monoclinic Li2 Se3 Zr1 in C2/m, No. 12 was studied in r2SCAN meta-GGA, where its elastic tensor component C46 equals -1.1 GPa. Within r2SCAN meta-GGA, orthorhombic Ca2 Ir1 N2 Rh1 in Pmmm, No. 47 is found to have an elastic tensor component C44 of 40.2 GPa, an elastic tensor component C55 of 37.2 GPa and an elastic tensor component C66 of 31.4 GPa. orthorhombic Cu1 Ga1 Ta1 Zn1 in Pmmm, No. 47 was studied in r2SCAN meta-GGA, where its elastic tensor component C44 equals 90.5 GPa, its elastic tensor component C55 equals 101 GPa and its elastic tensor component C66 equals 117 GPa. monoclinic Ag1 Ba1 Se1 Te2 Y1 in C2/m, No. 12 was studied in r²SCAN+rVV10, where its elastic tensor component C46 equals 0.3 GPa. triclinic Na1 Nd1 O8 S2 in P-1, No. 2 was studied in r2SCAN meta-GGA, where its elastic tensor component C24 equals 3.0 GPa, its elastic tensor component C25 equals 0.2 GPa, its elastic tensor component C26 equals 7.0 GPa, its elastic tensor component C34 equals 8.8 GPa, its elastic tensor component C35 equals -5.3 GPa and its elastic tensor component C36 equals 9.0 GPa. La2AgIn in P4/mmm was studied in r2SCAN meta-GGA, where its elastic tensor component C11 equals 63.4 GPa, its elastic tensor component C12 equals 41.3 GPa, its elastic tensor component C13 equals 47.5 GPa, its elastic tensor component C33 equals 67.9 GPa, its elastic tensor component C44 equals 26.7 GPa and its elastic tensor component C66 equals 30.1 GPa. Within r2SCAN meta-GGA, rhombohedral Li8 Nb7 O24 Ta1 in R3, No. 146 is found to have an elastic tensor component C11 of 211 GPa, an elastic tensor component C12 of 61.4 GPa, an elastic tensor component C13 of 70.7 GPa, an elastic tensor component C33 of 246 GPa, an elastic tensor component C44 of 63.3 GPa and an elastic tensor component C14 of -9.0 GPa. Within r2SCAN meta-GGA, orthorhombic In1 Li2 in Cmcm, No. 63 is found to have an elastic tensor component C44 of 41.7 GPa, an elastic tensor component C55 of 7.1 GPa and an elastic tensor component C66 of 35.2 GPa. Within r²SCAN+rVV10, Sr2CaPd3Sb4 in P-4m2 is found to have an elastic tensor component C11 of 83.9 GPa, an elastic tensor component C12 of 60.3 GPa, an elastic tensor component C13 of 61.1 GPa, an elastic tensor component C33 of 98.3 GPa and an elastic tensor component C66 of 24.9 GPa. Within r2SCAN meta-GGA, monoclinic Au3 In2 Pd2 in C2/m, No. 12 is found to have an elastic tensor component C44 of 36.7 GPa, an elastic tensor component C55 of 29.3 GPa, an elastic tensor component C66 of 45.9 GPa, an elastic tensor component C15 of -16.4 GPa, an elastic tensor component C25 of 3.7 GPa and an elastic tensor component C35 of 5.4 GPa. Within r²SCAN+rVV10, triclinic I10 Ir1 Y6 in P-1, No. 2 is found to have an elastic tensor component C24 of -0.6 GPa, an elastic tensor component C25 of -1.7 GPa, an elastic tensor component C26 of -4.6 GPa, an elastic tensor component C34 of -6.1 GPa, an elastic tensor component C35 of -3.8 GPa and an elastic tensor component C36 of 0.0 GPa. Within r2SCAN meta-GGA, monoclinic Al8 Rh2 Zn1 in C2/m, No. 12 is found to have an elastic tensor component C44 of 60.1 GPa, an elastic tensor component C55 of 78.5 GPa, an elastic tensor component C66 of 51.8 GPa, an elastic tensor component C15 of 6.9 GPa, an elastic tensor component C25 of -7.0 GPa and an elastic tensor component C35 of 6.1 GPa. monoclinic O4 Sn1 Zr1 in C2/c, No. 15 was studied in r2SCAN meta-GGA, where its elastic tensor component C44 equals 74.2 GPa, its elastic tensor component C55 equals 147 GPa, its elastic tensor component C66 equals 58.7 GPa, its elastic tensor component C15 equals -6.1 GPa, its elastic tensor component C25 equals -2.0 GPa and its elastic tensor component C35 equals -1.9 GPa. orthorhombic C3 Nb2 Sc1 in Pnma, No. 62 was studied in r2SCAN meta-GGA, where its elastic tensor component C11 equals 521 GPa, its elastic tensor component C12 equals 120 GPa, its elastic tensor component C13 equals 152 GPa, its elastic tensor component C22 equals 563 GPa, its elastic tensor component C23 equals 117 GPa and its elastic tensor component C33 equals 529 GPa. orthorhombic Ba1 Ir1 Zn2 in Cmcm, No. 63 was studied in r2SCAN meta-GGA, where its elastic tensor component C44 equals 15.1 GPa, its elastic tensor component C55 equals 33.5 GPa and its elastic tensor component C66 equals 14.4 GPa. Within r²SCAN+rVV10, C16H12CdN10O6 in P-1 is found to have an elastic tensor component C24 of 4.2 GPa, an elastic tensor component C25 of -3.2 GPa, an elastic tensor component C26 of -2.0 GPa, an elastic tensor component C34 of -0.1 GPa, an elastic tensor component C35 of 1.1 GPa and an elastic tensor component C36 of -0.9 GPa. Within r²SCAN+rVV10, trigonal BSe (boron monoselenide) in P-3m1, No. 164 is found to have an elastic tensor component C11 of 249 GPa, an elastic tensor component C12 of 37.3 GPa, an elastic tensor component C13 of 8.6 GPa, an elastic tensor component C33 of 30.6 GPa, an elastic tensor component C44 of 6.1 GPa and an elastic tensor component C14 of -2.8 GPa. trigonal C1 P1 Sb2 Zr4 in P-3m1, No. 164 was studied in r2SCAN meta-GGA, where its elastic tensor component C11 equals 164 GPa, its elastic tensor component C12 equals 101 GPa, its elastic tensor component C13 equals 113 GPa, its elastic tensor component C33 equals 213 GPa, its elastic tensor component C44 equals 115 GPa and its elastic tensor component C14 equals 11.8 GPa. triclinic Na1 O5 P1 Te1 in P-1, No. 2 was studied in r2SCAN meta-GGA, where its elastic tensor component C24 equals 11.1 GPa, its elastic tensor component C25 equals 6.0 GPa, its elastic tensor component C26 equals -43.5 GPa, its elastic tensor component C34 equals 15.0 GPa, its elastic tensor component C35 equals 23.3 GPa and its elastic tensor component C36 equals 11.3 GPa. Within r2SCAN meta-GGA, monoclinic Al3 Mo2 V4 in C2/m, No. 12 is found to have an elastic tensor component C44 of 94.6 GPa, an elastic tensor component C55 of 42.6 GPa, an elastic tensor component C66 of 110 GPa, an elastic tensor component C15 of -9.8 GPa, an elastic tensor component C25 of 8.5 GPa and an elastic tensor component C35 of 4.7 GPa. rhombohedral La8 P3 Sb1 Te4 in R-3m, No. 166 was studied in r²SCAN+rVV10, where its elastic tensor component C11 equals 112 GPa, its elastic tensor component C12 equals 33.8 GPa, its elastic tensor component C13 equals 50.4 GPa, its elastic tensor component C33 equals 96.4 GPa, its elastic tensor component C44 equals 53.1 GPa and its elastic tensor component C14 equals -22.3 GPa. monoclinic Ag1 O8 Sc1 Se2 in C2/m, No. 12 was studied in r2SCAN meta-GGA, where its elastic tensor component C11 equals 65.1 GPa, its elastic tensor component C12 equals 41.1 GPa, its elastic tensor component C13 equals 23.6 GPa, its elastic tensor component C22 equals 141 GPa, its elastic tensor component C23 equals 39.5 GPa and its elastic tensor component C33 equals 44.7 GPa. Within r2SCAN meta-GGA, orthorhombic Hf3 Rh4 Si4 in Immm, No. 71 is found to have an elastic tensor component C44 of 93.6 GPa, an elastic tensor component C55 of 100 GPa and an elastic tensor component C66 of 122 GPa. Within r²SCAN+U, triclinic Fe1 O24 P6 Ti5 in P1, No. 1 is found to have an elastic tensor component C44 of 44.1 GPa, an elastic tensor component C55 of 34.3 GPa, an elastic tensor component C66 of 42.4 GPa, an elastic tensor component C14 of 7.6 GPa, an elastic tensor component C15 of -3.7 GPa and an elastic tensor component C16 of -7.2 GPa. orthorhombic As2 Mo1 V1 in Pmc21, No. 26 was studied in r2SCAN meta-GGA, where its elastic tensor component C11 equals 187 GPa, its elastic tensor component C12 equals 70.8 GPa, its elastic tensor component C13 equals 89.2 GPa, its elastic tensor component C22 equals 249 GPa, its elastic tensor component C23 equals 102 GPa and its elastic tensor component C33 equals 230 GPa. Within r2SCAN meta-GGA, monoclinic B2 H2 Mg2 O6 in P21/c, No. 14 is found to have an elastic tensor component C46 of -8.7 GPa. rhombohedral La1 Y3 in R-3m, No. 166 was studied in r2SCAN meta-GGA, where its elastic tensor component C11 equals 67.2 GPa, its elastic tensor component C12 equals 24.2 GPa, its elastic tensor component C13 equals 14.5 GPa, its elastic tensor component C33 equals 75.2 GPa, its elastic tensor component C44 equals 20.1 GPa and its elastic tensor component C14 equals -3.9 GPa. Within r2SCAN meta-GGA, monoclinic Au3 Ge2 Sb2 in C2/m, No. 12 is found to have an elastic tensor component C44 of 9.4 GPa, an elastic tensor component C55 of 16.1 GPa, an elastic tensor component C66 of 21.4 GPa, an elastic tensor component C15 of 3.2 GPa, an elastic tensor component C25 of 8.2 GPa and an elastic tensor component C35 of 3.7 GPa. Zr2CoSi2 in C2/m was studied in r2SCAN meta-GGA, where its elastic tensor component C46 equals -0.2 GPa. Within r2SCAN meta-GGA, monoclinic MgCrO4 (magnesium chromate) in C2/m, No. 12 is found to have an elastic tensor component C44 of 21.8 GPa, an elastic tensor component C55 of 35.8 GPa, an elastic tensor component C66 of 69.8 GPa, an elastic tensor component C15 of -4.6 GPa, an elastic tensor component C25 of -0.4 GPa and an elastic tensor component C35 of -15.3 GPa. monoclinic C3 N4 Ti8 in C2/m, No. 12 was studied in r2SCAN meta-GGA, where its elastic tensor component C44 equals 174 GPa, its elastic tensor component C55 equals 178 GPa, its elastic tensor component C66 equals 177 GPa, its elastic tensor component C15 equals 0.5 GPa, its elastic tensor component C25 equals -0.1 GPa and its elastic tensor component C35 equals 1.2 GPa. Within r2SCAN meta-GGA, Sc8Ag2In in C2/m is found to have an elastic tensor component C11 of 99.2 GPa, an elastic tensor component C12 of 40.3 GPa, an elastic tensor component C13 of 52.4 GPa, an elastic tensor component C22 of 98.6 GPa, an elastic tensor component C23 of 48.5 GPa and an elastic tensor component C33 of 118 GPa.